compound & system & functional & remark & result \\
\hline
a bilayer of GaSe-type Ga2SeTe (Te-Ga-Ga-Se from the bottom) on SnSe2 in AbC BaaB stacking & sites lettered from the bottom, anions in capitals, strained to a common lattice & optB86b-vdW & not checked against measurements; rough, as the gap is nearly or fully closed; sensitive to the choice of valence shells & energy relative to AbC AccA stacking 16.58 meV per unit cell; vertical distance between the nearest atomic planes of adjacent layers 3.234 Å \\
bilayer of GaSe-type Ga2SSe (S-Ga-Ga-Se from the bottom) on HfS2 midway between AbC AccA and AbC BaaB stacking & sites lettered from the bottom, anions in capitals, strained to a common lattice & HSE06-D3(BJ) on r²SCAN+rVV10 geometries & not checked against measurements; sensitive to the layer spacing, which this method didn't relax & energy relative to AbC AccA stacking 23.94 meV per unit cell \\